[DFT (r2SCAN)] Be2Sn2PAs3 in No. 5, -1.5% isotropic strain within the (001) plane: lowest optical phonon at the zone centre (negative if imaginary) = 86.55 cm⁻¹